Crystal; Symmetry; Case; Theory; Remark; Result
InRu2Y3; P4/mmm, no. 123; +2% biaxial (110) strain at constant perpendicular cell length; DFT-r2SCAN; -; "avg. NN distance rNN 3.001 Å; minimum first-shell distance around Y 2.915 Å; maximum distance from Y to its first-shell neighbors 3.500 Å"
ordered AgGaS0.5Se1.5; R3m, no. 160; fixed In2Ga2SSe3 cell; r2SCAN+D3(BJ); -; "avg. NN distance rNN 2.507 Å; average of the 4 shortest interatomic distances from the Ag site 2.581 Å"
Al2TaW; Cmmm, no. 65; fixed TiTaAl2 cell; DFT-r2SCAN; -; "avg. NN distance rNN 2.812 Å; average of the 12 shortest interatomic distances from the W site 2.845 Å"
CoTiGe; P-62m, no. 189; +3.6% biaxial (0001) strain at constant perpendicular cell length; DFT-PBEsol; -; "avg. NN distance rNN 2.494 Å; minimum first-shell distance around Ti 2.643 Å; maximum distance from Ti to its first-shell neighbors 3.253 Å"
ordered Ba0.5Sr0.5NiRuGe2; C222, no. 21; fixed BaCaNi2Ru2Ge4 cell; DFT-r2SCAN; -; "avg. NN distance rNN 2.566 Å; average of the 16 shortest interatomic distances from the Sr site 3.387 Å"
BiBaLi; P63/mmc, no. 194; fixed LiBaSb cell; DFT-r2SCAN; -; "avg. NN distance rNN 3.113 Å; average of the 3 shortest interatomic distances from the Bi site 2.842 Å"
Pb3Hg5S6Se2; P3m1; on the lattice of Cd3Hg5S6Se2; DFT-r2SCAN; -; "avg. NN distance rNN 2.576 Å; average of the 4 shortest interatomic distances from the Pb site 2.769 Å"
TlHCl; I4/mmm; -; DFT-r2SCAN; doubtful: two programs disagree under PBEsol; "avg. NN distance rNN 2.199 Å; c lattice constant 18.02 Å"
AgNb2; Fmmm, no. 69; fixed Nb2Cu cell; DFT-PBEsol; -; "avg. NN distance rNN 2.690 Å; average of the 12 shortest interatomic distances from the Ag site 2.816 Å"
BaGeO3; R-3, no. 148; +1% biaxial (11-20) strain at constant perpendicular cell length; DFT-r2SCAN; -; "avg. NN distance rNN 2.046 Å; minimum first-shell distance around Ba 2.502 Å; maximum distance from Ba to its first-shell neighbors 2.507 Å"
ordered ZnS0.5Se0.5; R3m, no. 160; +2% biaxial (0001) strain at constant perpendicular cell length; DFT-r2SCAN; -; "avg. NN distance rNN 2.389 Å; minimum first-shell distance around S 2.347 Å; maximum distance from S to its first-shell neighbors 2.407 Å"
CuRbCs4O2Te; P4/mmm, no. 123; strained +3.38% in shear between [110] and [001]; DFT-HSE06; -; "avg. NN distance rNN 2.687 Å; minimum first-shell distance around Cu 1.799 Å; maximum distance from Cu to its first-shell neighbors 1.799 Å"
VRbI3; P63/mmc, no. 194; fixed CsVI3 cell; DFT-HSE06; -; "avg. NN distance rNN 3.125 Å; average of the 12 shortest interatomic distances from the Rb site 4.223 Å"
SrZn2GaSi; I4mm; +2.4% uniaxial strain along [100], other dimensions held; DFT-r2SCAN; -; "avg. NN distance rNN 2.684 Å; minimum first-shell distance around Ga 2.492 Å; maximum distance from Ga to its first-shell neighbors 2.614 Å"
Ru2BaKO6; Pmmm, no. 47; -; DFT-PBEsol; doubtful; avg. NN distance rNN 2.109 Å
PdHfSrAs2; I-4m2, no. 119; fixed SrHfNiAs2 cell; DFT-r2SCAN; -; "avg. NN distance rNN 2.755 Å; average of the 8 shortest interatomic distances from the Pd site 2.730 Å"